Simulation summary

Compound  Space group  System  Method  Remark  Result  lab value
hexagonal Zr₃CuGa₅  P6̄2m, #189  -  r2SCAN  -  average DOS within approximately ±0.2 eV of the Fermi level 0.628 states/eV per atom  -
IrPt3  Pm-3m  -  BLYP  -  average DOS within approximately ±0.2 eV of the Fermi level 1.527 states/eV per atom  -
cubic ScZrRuCu  F4̄3m, #216  -  mBEEF  -  average DOS within approximately ±0.2 eV of the Fermi level 0.570 states/eV per atom  -
trigonal Ga₄N₂AsSb  P3m1, #156  -  r2SCAN  -  average DOS within approximately ±0.2 eV of the Fermi level 0.202 states/eV per atom  -
rhombohedral Sr₂RuGa  R3m, #160  -0.75% biaxial strain in the (0001) plane  HSE06  -  average DOS within approximately ±0.2 eV of the Fermi level 0.585 states/eV per atom; average vF 5.013 10⁵ m/s; ΔE vs. the undeformed cell 1.197 meV/atom; mean biaxial stress (tension positive) -0.917 GPa  -
hexagonal BaZnGe  P6₃/mmc, #194  -  PBEsol  -  average DOS within approximately ±0.2 eV of the Fermi level 0.297 states/eV per atom  -
rhombohedral TeSe₃  R3̄c, #167  -  r2SCAN  doubtful  average DOS within approximately ±0.2 eV of the Fermi level 0.483 states/eV per atom  -
tetragonal TiZr₂Si₂  P4/mbm, #127  on the lattice of TiTa2Si2  r2SCAN+rVV10  -  average DOS within approximately ±0.2 eV of the Fermi level 0.830 states/eV per atom  -
trigonal Ta₃C₂  P3̄m1, #164  -  PBEsol  -  average DOS within approximately ±0.2 eV of the Fermi level 0.529 states/eV per atom; ħω_p (directional average) 4.318 eV; ωp (basal plane) 4.659 eV; Drude plasma energy ħω_p along the c axis 3.541 eV; ⟨ρλ⟩ (orientational average) 11.99 10⁻¹⁶ Ω m²; ab-plane ρ × λ 10.59 10⁻¹⁶ Ω m²  -
AgCuAl2  Pmm2  -  r2SCAN  -  average DOS within approximately ±0.2 eV of the Fermi level 0.185 states/eV per atom; average vF 8.332 10⁵ m/s; ħω_p (directional average) 5.754 eV; ⟨ρλ⟩ (orientational average) 17.00 10⁻¹⁶ Ω m²  -
Mg3Hf4Zr2  P-1  at 1 GPa  HISS  -  average DOS within approximately ±0.2 eV of the Fermi level 0.379 states/eV per atom  -
AlZr6Sn  P-6m2  on the lattice of MgZr6Sn  PBEsol  -  average DOS within approximately ±0.2 eV of the Fermi level 0.682 states/eV per atom  -
L12 ZrIr₃  -  -  r2SCAN  -  average DOS within approximately ±0.2 eV of the Fermi level 0.654 states/eV per atom; average vF 5.286 10⁵ m/s  -
tetragonal PdInAgCu  P4mm, #99  on the lattice of PdAuAgCu  HSE06  -  average DOS within approximately ±0.2 eV of the Fermi level 0.283 states/eV per atom  -
Sc3Pt2Ga  P4/mmm  -  r2SCAN  -  average DOS within approximately ±0.2 eV of the Fermi level 0.480 states/eV per atom; ħω_p (directional average) 4.840 eV; ωp (basal plane) 5.389 eV; Drude plasma energy ħω_p along the c axis 3.490 eV; ⟨ρλ⟩ (orientational average) 13.39 10⁻¹⁶ Ω m²; ab-plane ρ × λ 10.91 10⁻¹⁶ Ω m²  -
YWO4  Cmmm  -  AM05+U+SOC  doubtful: a missing or small moment may come from starting with too little spin, or none  average DOS within approximately ±0.2 eV of the Fermi level 0.439 states/eV per atom  -
hexagonal Mn₃Ge  -  -2.25% uniaxial strain along [0001], other dimensions held  HSE06  -  average DOS within approximately ±0.2 eV of the Fermi level 0.485 states/eV per atom; spin polarisation near the Fermi level -55.35 %; highest spin magnetic moment among all atomic sites 4.230 μB; ΔE vs. the undeformed cell 2.976 meV/atom; σ (uniaxial, tension positive) -2.534 GPa  unstrained Mn3Ge (hexagonal, P63/mmc): ordered moment = 2 μB (for Mn, neutron diffraction)
tetragonal Ir₂PdGa₃  P4/mmm, #123  -  HSE12+SOC  -  average DOS within approximately ±0.2 eV of the Fermi level 0.168 states/eV per atom  -
cubic Ta₃Ru  Pm3̄n, #223  -  TPSS  -  average DOS within approximately ±0.2 eV of the Fermi level 0.635 states/eV per atom  -
InTeS  Cmcm  at 1.5 GPa  PBEsol+D3(BJ)  -  average DOS within approximately ±0.2 eV of the Fermi level 0.221 states/eV per atom  -
hexagonal Cu₂AsTe  P6̄m2, #187  on the lattice of Pd2AsTe  PBEsol  -  average DOS within approximately ±0.2 eV of the Fermi level 0.553 states/eV per atom; average vF 6.886 10⁵ m/s; ħω_p (directional average) 7.032 eV; ωp (basal plane) 6.454 eV; Drude plasma energy ħω_p along the c axis 8.064 eV; ⟨ρλ⟩ (orientational average) 8.433 10⁻¹⁶ Ω m²  -
orthorhombic In₃AlNSb₃  Amm2, #38  +1.5% shear strain between [010] and [001]  r2SCAN+D3(BJ)  -  average DOS within approximately ±0.2 eV of the Fermi level 0.203 states/eV per atom; ΔE vs. the undeformed cell 0.464 meV/atom; shearing stress 0.371 GPa  -
Ge2Si2C  R3m  -1.2% biaxial strain in the (0001) plane  r2SCAN  -  average DOS within approximately ±0.2 eV of the Fermi level 0.117 states/eV per atom; ΔE vs. the undeformed cell 3.329 meV/atom; mean biaxial stress (tension positive) -2.522 GPa  -
hexagonal Zr₂CdC  P6₃/mmc, #194  on the lattice of Zr2InC  HSE06  -  average DOS within approximately ±0.2 eV of the Fermi level 0.463 states/eV per atom  -
rhombohedral InBPSb  R3m, #160  -  optB86b-vdW  -  average DOS within approximately ±0.2 eV of the Fermi level 0.247 states/eV per atom  -
trigonal Zn₃STe₂  P3̄m1, #164  -  vdW-DF-cx  -  average DOS within approximately ±0.2 eV of the Fermi level 0.351 states/eV per atom  -
rhombohedral CrB₃  R3̄m, #166  -  PBEsol  doubtful: the average over energy may be far from the value at the Fermi level itself, and can even change the other way  average DOS within approximately ±0.2 eV of the Fermi level 0.207 states/eV per atom  -
rhombohedral Cu₂SnSb  R3̄m, #166  -  LDA  -  average DOS within approximately ±0.2 eV of the Fermi level 0.405 states/eV per atom; average vF 11.23 10⁵ m/s  -
rhombohedral TiMoCN  R3̄m, #166  -  r2SCAN  -  average DOS within approximately ±0.2 eV of the Fermi level 0.482 states/eV per atom  -
hexagonal ScTi₅  P6̄2m, #189  -  WC  -  average DOS within approximately ±0.2 eV of the Fermi level 1.042 states/eV per atom  -
tetragonal AgCuZn₂  I4/mmm, #139  -  LDA  -  average DOS within approximately ±0.2 eV of the Fermi level 0.255 states/eV per atom; average vF 13.47 10⁵ m/s  -
tetragonal Nb₃CrMo₄  P4/mmm, #123  -  HSE06  -  average DOS within approximately ±0.2 eV of the Fermi level 0.442 states/eV per atom  -